Calculated properties

1. HfZrP2F2, two-dimensional (2D) nanosheet: PBEsol mean distance to the nearest neighbour 2.306 Å, height between the outermost atoms 2.877 Å, lattice constant a 3.449 Å, lattice constant b 6.500 Å, mean distance from the F site to its 3 nearest neighbours 2.362 Å
2. InGa3Se3S [P3m1, no. 156], +2% equibiaxial strain in (0001): PBE+D3(BJ) lattice constant a 3.863 Å, lattice constant c 15.77 Å, density 4.831 g/cm³, mean distance to the nearest neighbour 2.507 Å, shortest distance from In to its first shell of neighbours 2.621 Å, longest distance from In to its first shell of neighbours 2.623 Å
3. ScBPAs [R3m]: PBEsol volume 19 Å³/atom
4. NbMo3S8 [Imm2, no. 44], +0.8% equibiaxial strain in (010): GFN1-xTB (tight binding) density of states within about 0.4 eV of the Fermi level 0.316 states/eV per atom, energy relative to the unstrained cell 1.356 meV/atom, mean in-plane stress, positive in tension 1.366 GPa
5. Eu3MnTa2O9 [P-3m1]: PBE+U theoretical gap between filled and empty bands at the mesh's k-points, which can be wider than the band gap (0 if under 0.1 eV) 1.62 eV
6. Ti2GeSi3 [Aem2]: PBE volume 15 Å³/atom
7. CrZrN2 [P4/mmm]: PBE volume 11 Å³/atom
8. Ca2MgNiO6 [P4/mmm, no. 123]: PBEsol density 3.937 g/cm³, mean distance to the nearest neighbour 2.006 Å, lattice constant a 3.831 Å, lattice constant c 7.447 Å, mean distance from the Mg site to its 6 nearest neighbours 1.939 Å